Simulation summary

CaYCuAg (F-43m, No. 216); DFT-r2SCAN; electrons per atom (filled shells, Y 4d) 2.4; band centre from the Fermi level (filled shells, Y 4d) -1.62 eV; electrons per atom (filled shells, Cu 3d) 9.8; band centre from the Fermi level (filled shells, Cu 3d) -2.84 eV; electrons per atom (filled shells, Ag 4d) 9.8; band centre from the Fermi level (filled shells, Ag 4d) -5.25 eV
ScCu8Zn4 (I4/mmm, No. 139); DFT-r2SCAN; electrons per atom (filled shells, Sc 3d) 1.9; band centre from the Fermi level (filled shells, Sc 3d) -2.05 eV; electrons per atom (filled shells, Cu 3d) 9.8; band centre from the Fermi level (filled shells, Cu 3d) -3.15 eV; electrons per atom (filled shells, Zn 3d) 10; band centre from the Fermi level (filled shells, Zn 3d) -7.74 eV
LaMgAuGa2 (Imm2, No. 44); DFT-r2SCAN; electrons per atom (filled shells, Ga 4s) 1.2; band centre from the Fermi level (filled shells, Ga 4s) -6.46 eV; electrons per atom (filled shells, Ga 4p) 2.5; band centre from the Fermi level (filled shells, Ga 4p) -2.62 eV
LaYb4O(BO3)3 (Cm, No. 8); DFT-r2SCAN; electrons per atom (filled shells, La 5d) 1.2; band centre from the valence band top (filled shells, La 5d) -6.73 eV; electrons per atom (filled shells, La 4f) 0.2; band centre from the valence band top (filled shells, La 4f) -5.10 eV; electrons per atom (filled shells, Yb 5d) 0.9; band centre from the valence band top (filled shells, Yb 5d) -7.21 eV